DFT results

1. BBaC7 (P-6m2, No. 187): r²SCAN average volume per atom 13.0 Å^3/atom